compound, space group, system, method, remark, result
tetragonal InPPt5, No. 123, (112)-oriented surface, r2SCAN, -, surface energy γ 1.43 J m⁻²
4H-SiC crystal grown at 1400 °C (anion share 1) with Ga incorporated at 10^17.4 cm⁻³, -, -, VASP (PBEsol with hybrid band edges), -, log10 hole carrier concentration (cm-3) 14.67; log10 of the compensating charge density in cm⁻³ 12.19; supersaturation expressed as a chemical potential difference -0.253 eV
rhombohedral Cl2PSc2, No. 166, -, vdW-DF3-opt2, -, total magnetic moment per atom 0.00 Bohr magnetons per atom
orthorhombic cadmium stannate, -, -, r2SCAN, -, mass per unit volume 7.62 g/cm^3; energy relative to the most stable decomposition products -16 meV atom⁻¹; cohesive energy (E_coh) 3.94 eV per atom
orthorhombic Cu4Sn4Y3, No. 71, -, r2SCAN, -, total magnetic moment per atom 0.00 Bohr magnetons per atom
"Si: silicon with 1 F and 2 Si added, structure 96b510", -, -, our DFT code (PBEsol), -, energy relative to the starting structure -0.77 eV
Be-doped GaAs (10^19 cm⁻³) grown at 500 °C with an anion share of 0.6, -, -, VASP (PBEsol with hybrid band edges), -, log10 hole carrier concentration (cm-3) 19.00; thermal ionisation energy of the acceptor 0.0202 eV; supersaturation expressed as a chemical potential difference -0.145 eV
orthorhombic BaMgPt, No. 62, -, r2SCAN, -, volume per atom 26.8 Å³/atom
trigonal CsGePtRb, No. 156, -, r2SCAN+rVV10, -, E_f -0.30 eV per atom
hexagonal AgBaBi, No. 194, -, PBE, -, mass per unit volume 7.37 g/cm^3; energy relative to the most stable decomposition products -83 meV atom⁻¹; cohesive energy (E_coh) 3.00 eV per atom; N(EF) 0.02 per eV per atom
"c-BN with 10^16.8 cm⁻³ of Be incorporated during growth (1700 °C, anion share 1, 10^−0.5 bar hydrogen) and a subsequent anneal at 700 °C", -, -, VASP (PBEsol with hybrid band edges), "hydrogen from H2 or its compound with the anion, whichever gives it the lower chemical potential; in holes, at the solubility limit", log₁₀(doping limit/cm⁻³) 16.17
monoclinic C4Hf2Nb3, No. 12, -, r2SCAN, -, total magnetic moment per atom 0.00 Bohr magnetons per atom
ZrOs (B2) for Os richness = 0.1, -, -, "Our DFT code (PBE, five facets)", -, ⟨γ⟩ 1.62 J m⁻²; percentage of {100} facets 29.0 %; mean work function 3.34 eV
orthorhombic B2W5, No. 65, without spin polarization, r2SCAN, -, volume per atom 12.8 Å³/atom
tetragonal Cu2PbS4Si, No. 121, -, r2SCAN, -, calculated minimum direct energy gap 1.54 eV
tetragonal magnesium indium selenide (MgIn2Se4), No. 82, (100)-oriented surface, r2SCAN, -, ionization potential (semilocal DFT) 6.95 eV; depth of the conduction band minimum below the vacuum level in semilocal DFT 5.06 eV